formula; space group; system; theory; remark; result
Zn3SSeTe; #44; -; DFT (LDA); -; hole mass (harmonic mean over directions) 0.228 m_e
In3AlSe6; R3; -; HSE12s+SOC; -; calculated band gap 0.61 eV
CaZn2P2; #164; under biaxial strain of -1.5% in the (0001) plane; HSE06@PBE; -; calculated smallest direct gap 2.164 eV
CoNiGeSi3; #160; [0001] axis strained by +1.6%, remaining dimensions unchanged; DFT-HSE06; -; "density of states within about 0.2 eV of the Fermi level 0.162 states/eV per atom; energy relative to the unstrained cell 2.576 meV/atom; uniaxial stress, positive in tension 4.043 GPa"
In2SeS; R3m; -; optB88-vdW; doubtful: it includes the strain energy of another functional's geometry; energy of formation -0.53 eV per atom
GaAl4N2P3; #119; under biaxial strain of -3.6% in the (001) plane; DFT-r2SCAN; -; "lattice constant a 3.449 Å; lattice constant c 25.59 Å; density 3.259 g/cm³; mean distance to the nearest neighbour 2.094 Å; shortest distance from Ga to its first shell of neighbours 2.266 Å; longest distance from Ga to its first shell of neighbours 2.266 Å"
MgIn2Se4; I-42m; +0.8% biaxial strain in the (110) plane; WC; -; "energy relative to the unstrained cell 0.786 meV/atom; mean in-plane stress, positive in tension 0.556 GPa"
AcAgOSe; #129; -; DFT-HSE06; -; volume 21.3 Å³ per atom
BaYAgS2Se; #63; -; DFT-r2SCAN; -; energy of formation -1.87 eV per atom
RbBTiO4; #216; -; DFT-PBEsol; doubtful; hole mass (harmonic mean over directions) 1.538 m_e
double perovskite Ba2MgWO6; Fm-3m; -; HSE06@PBE; -; calculated smallest direct gap 4.772 eV
Pd4Ni; #139; under uniaxial strain of -2% in the [110] direction; MEAM (force field); -; volume 14.0 Å³ per atom
EuMn2P2; #164; -; SOGGA; -; volume 16.1 Å³ per atom
Sr2AgAuO4; C2/m; -; DFT-HSE06; -; energy of formation -1.45 eV per atom
Li2YAlO4; #121; -; DFT (LDA); -; calculated smallest direct gap 5.499 eV
TaNb5Si2; P-4m2; -; r²SCAN+D3(BJ)-ATM+SOC; -; energy of formation -0.41 eV per atom
Sr2Ni3; #164; -; DFT-HSE06; -; lowest optical phonon at the zone centre (negative if imaginary) 47.69 cm⁻¹
indium arsenate; #65; -; DFT-PBEsol; -; "shear modulus (Hill average) 75.30 GPa; Young's modulus (Hill average) 198.7 GPa; Poisson's ratio (Hill average) 0.319; longitudinal speed of sound in a polycrystal 6.707 km/s; transverse speed of sound in a polycrystal 3.457 km/s; elastic Debye temperature 516.0 K"
Cs2K2Mg4SbAs3; #107; under biaxial strain of -1.5% in the (001) plane; DFT-PBEsol; -; lowest optical phonon at the zone centre (negative if imaginary) 51.41 cm⁻¹
AlGa3O4F4; #156; -; DFT (LDA); -; volume 11.1 Å³ per atom
BaTiN2; I-42d; -; mBEEF; -; mean electron mass 1.62 electron masses
zinc-blende Si0.5Ge0.5; -; 4.5 GPa; WC; -; volume 20.4 Å³ per atom
NbAgCu4; #216; -; DFT-HSE06; -; energy of formation 0.17 eV per atom
CdZn3Se2Te2; Cm; -; DFT-r2SCAN; -; calculated smallest direct gap 1.095 eV